{"compound": "layered hexagonal (held flat) Al0.75Sc0.25N with Ca on 4.17% of the cation sites and Si on 4.17% of the cation sites", "system": "stress-free, one quasi-random Al32Sc12Si2Ca2N48 cell", "method": "r2SCAN+rVV10", "remark": "not checked against measurements", "lattice constant a [Å]": 3.419, "lattice constant c [Å]": 4.267}